Formula; System; Theory; Remark; Arrhenius activation energy for reaction from the adsorbed state (250 °C) [eV]; log₁₀ of the Arrhenius prefactor for the surface reaction starting from the adsorbed state, in s⁻¹, at 250 °C; log10 of the forward rate constant from the adsorbed state (s⁻¹) at 250 °C; log10 of the reactive sticking probability at 250 °C
amorphous HfO2 with 6.7 OH/nm²; "reaction O-H* + HfCl4 → O-HfCl3* + HCl at a full inhibitor layer of 1,2-ethanedithiol (bound by ethanedithiol + OH* → C2H5S2* + H2O; 3.3 per nm²), less one molecule per cell,, in-plane cell area 1.19 nm², pressure of the gas 10 Pa"; transition-state theory on r2SCAN+rVV10; "not checked against measurements; an unconfirmed saddle; one patch of a glass that a learned potential made; with estimated vibrations"; 0.95; 13.1; 4.0; -1.2